Calculated properties

compound & case & theory & remark & result \\
\hline
Ge(111) surface with each topmost Ge atom bonded to one H atom & etch step (*Ge)GeH(OH)2 + H2O(g) → *GeH + GeH(OH)3(g) (H2O breaking the last Ge-Ge back bond), A$_{cell}$ = 1.25 nm² & transition-state theory on HSE06-D3(BJ)//r2SCAN+rVV10 with a ωB97M-V cluster correction & r2SCAN+rVV10 missed its lab check on barriers & log10 of the rate of crossing the barrier in s⁻¹ (from the gas at 1 Torr, per free site, 25 °C) -20.5; log10 of the rate of crossing the barrier in s⁻¹ (from the gas at 1 Torr, per free site, 250 °C) -10.6; log10 of the rate of crossing the barrier in s⁻¹ (from the gas at 1 Torr, per free site, 600 °C) -5.3; log10 of the rate constant of crossing the barrier in s⁻¹ (from the adsorbed state, 25 °C) -15.5; log10 of the rate constant of crossing the barrier in s⁻¹ (from the adsorbed state, 250 °C) -3.5; log10 of the rate constant of crossing the barrier in s⁻¹ (from the adsorbed state, 600 °C) 3.0 \\
otherwise H-covered Si(001)-2×1 with rebonded SB steps & reaction C2H4(g) → C2H4* (addition to dangling bonds; one C atom bonds to each site) at the two atoms of the upper terrace's last dimer (bare Si and bare Si), 4.73 nm² cell & transition-state theory on RPBE//r2SCAN+rVV10 & r2SCAN+rVV10 missed its lab check on barriers & log10 of the rate of crossing the barrier in s⁻¹ (from the gas at 1 Torr, per free site, 400 °C) 1.4; log10 of the rate of crossing the barrier in s⁻¹ (from the gas at 1 Torr, per free site, 600 °C) 1.5; log10 of the rate of crossing the barrier in s⁻¹ (from the gas at 1 Torr, per free site, 800 °C) 1.6; log10 of the rate of crossing the barrier in s⁻¹ (from the gas at 1 Torr, per free site, 1000 °C) 1.8 \\
clean (010)-oriented β-Ga$_{2}$O$_{3}$ surface & etch step *Ga + *OH + HF(g) → *Ga-F + H2O(g) (HF turning OH into H2O; once the site has reacted with 1 HF), A$_{cell}$ = 1.37 nm² & transition-state theory on RPBE//r2SCAN+rVV10 & not checked against measurements; the products lie above the transition state; the surface is metastable, as it has a lower form & log10 of the rate of crossing the barrier in s⁻¹ (from the gas at 1 Torr, per free site, 250 °C) 1.2; log10 of the rate of crossing the barrier in s⁻¹ (from the gas at 1 Torr, per free site, 600 °C) 1.7 \\
bare (111) surface of cubic bixbyite Y$_{2}$O$_{3}$ & etch step CH3Cl(g) → CH3 (on 1 O) + Cl (on 3 Y) (CH3Cl breaking its C-Cl bond), A$_{cell}$ = 1.94 nm² & transition-state theory on HSE06-D3(BJ)//r2SCAN+rVV10 & not checked against measurements; a lower path may exist & log10 of the rate of crossing the barrier in s⁻¹ (from the gas at 1 Torr, per free site, 250 °C) -4.6; log10 of the rate of crossing the barrier in s⁻¹ (from the gas at 1 Torr, per free site, 600 °C) -1.5; log10 of the rate constant of crossing the barrier in s⁻¹ (from the adsorbed state, 25 °C) -14.3; log10 of the rate constant of crossing the barrier in s⁻¹ (from the adsorbed state, 250 °C) -2.7; log10 of the rate constant of crossing the barrier in s⁻¹ (from the adsorbed state, 600 °C) 3.5 \\
hydroxylated monoclinic HfO$_{2}$($\bar{1}$11) surface bearing 2.3 terminal OH and 2.3 bridging OH per nm² & reaction O-H* + ZnMe2 → O-ZnMe* + CH4 (first ligand exchange), A$_{cell}$ = 1.31 nm² & transition-state theory on r2SCAN+rVV10 & this method missed its lab check on barriers; the reference surface relaxed to a lower form & log10 of the rate of crossing the barrier in s⁻¹ (from the gas at 1 Torr, per free site, 400 °C) 4.6; log10 of the rate constant of crossing the barrier in s⁻¹ (from the adsorbed state, 100 °C) 2.4; log10 of the rate constant of crossing the barrier in s⁻¹ (from the adsorbed state, 200 °C) 4.8; log10 of the rate constant of crossing the barrier in s⁻¹ (from the adsorbed state, 300 °C) 6.3; log10 of the rate constant of crossing the barrier in s⁻¹ (from the adsorbed state, 400 °C) 7.4 \\
hydroxylated α-cristobalite SiO$_{2}$(101) (single silanols, 4.9 OH/nm²) & reaction O-W(NtBu)2(NMe2)* + NH3 → O-W(NtBu)(NH2)(NHtBu)(NMe2)* (addition across a double bond; following O-H* + W(NtBu)2(NMe2)2 → O-W(NtBu)2(NMe2)* + HNMe2; the grafted W is bonded to one O of the surface), A$_{cell}$ = 1.63 nm² & transition-state theory on RPBE//r2SCAN+rVV10 & not checked against measurements & log10 of the rate of crossing the barrier in s⁻¹ (from the gas at 1 Torr, per free site, 100 °C) -17.4; log10 of the rate of crossing the barrier in s⁻¹ (from the gas at 1 Torr, per free site, 200 °C) -13.3; log10 of the rate of crossing the barrier in s⁻¹ (from the gas at 1 Torr, per free site, 300 °C) -10.6; log10 of the rate of crossing the barrier in s⁻¹ (from the gas at 1 Torr, per free site, 400 °C) -8.7 \\
unmodified α-Al$_{2}$O$_{3}$(0001) surface & etch step SF6(g) → 3 F (each on 1 Al) + SF3 (near the surface, with no covalent bond to it), where the SF3 is held as a cation (SF6 breaking its S-F bond), 1.37 nm² slab cell & transition-state theory on r2SCAN+rVV10 & not checked against measurements; a spin crossing wasn't calculated; the saddle may be that of another motion & log10 of the rate of crossing the barrier in s⁻¹ (from the gas at 1 Torr, per free site, 25 °C) -4.0; log10 of the rate of crossing the barrier in s⁻¹ (from the gas at 1 Torr, per free site, 250 °C) -0.5; log10 of the rate of crossing the barrier in s⁻¹ (from the gas at 1 Torr, per free site, 600 °C) 1.6; log10 of the rate constant of crossing the barrier in s⁻¹ (from the adsorbed state, 25 °C) -0.3; log10 of the rate constant of crossing the barrier in s⁻¹ (from the adsorbed state, 250 °C) 6.1; log10 of the rate constant of crossing the barrier in s⁻¹ (from the adsorbed state, 600 °C) 9.6 \\
bare Al(111) & reaction W(CO)6 → W(CO)5* + CO* (dissociative adsorption), 1.10 nm² cell & transition-state theory on r2SCAN+rVV10 & this method missed its lab check on barriers & log10 of the rate of crossing the barrier in s⁻¹ (from the gas at 1 Torr, per free site, 100 °C) 0.8; log10 of the rate of crossing the barrier in s⁻¹ (from the gas at 1 Torr, per free site, 200 °C) 0.4; log10 of the rate of crossing the barrier in s⁻¹ (from the gas at 1 Torr, per free site, 300 °C) 0.2; log10 of the rate of crossing the barrier in s⁻¹ (from the gas at 1 Torr, per free site, 400 °C) 0.0; log10 of the rate constant of crossing the barrier in s⁻¹ (from the adsorbed state, 100 °C) 8.4; log10 of the rate constant of crossing the barrier in s⁻¹ (from the adsorbed state, 200 °C) 8.8 \\